EAM (force field) run on TiTa5 (space group P21/m), (001) surface, film thickness 16.0 Å finished: surface energy per unit area = 2.3 J m-2
hybrid DFT (HSE06) run on Sc4Se3S (space group Cmmm), neutral Se vacancy (site 1 of 2), 32-atom cell, from the pure elements (remark: doubtful: it includes the strain energy of another functional's geometry) finished: ΔEf = 3.9 eV
DFT (r2SCAN) run on Ba4Mg4Pb3Ge (space group I4mm) finished: speed of sound (shear waves, polycrystal) = 1.964 km s⁻¹, Debye temperature from elastic wave velocities = 201.9 K
SevenNet-0 (machine-learned potential) run on CrCu7 (space group Fm-3m), Fe atom occupying a Cr lattice site, 1/4 substitution finished: ΔE_sub = 0.0 eV
MACE-MPA-0+D3(BJ) (machine-learned potential) run on CsLiCu2Br4 (space group I222) finished: Voigt–Reuss–Hill shear modulus = 3.97 GPa, VRH-averaged elastic modulus E = 10.70 GPa, Poisson's ratio from the Hill-averaged bulk and shear moduli = 0.347, polycrystalline P-wave velocity = 2.087 km s⁻¹, speed of sound (shear waves, polycrystal) = 1.011 km s⁻¹, Debye temperature from elastic wave velocities = 107.3 K
DFT (r2SCAN) run on YPtP (space group P-6m2), (11-20) surface, 10.2 Å film finished: average DOS within approximately ±0.2 eV of the Fermi level = 0.305 states/eV per atom
DFT (LDA) run on GaBN2 (space group Amm2) (remark: doubtful: it includes the strain energy of another functional's geometry) finished: mixing enthalpy with respect to P-6m2 BN and P-6m2 GaN = 180.9 meV atom⁻¹
DFT (LDA) run on Ca2NiCuSn4 (space group Amm2), (010) surface, 4.4 Å film finished: average DOS within approximately ±0.2 eV of the Fermi level = 0.560 states/eV per atom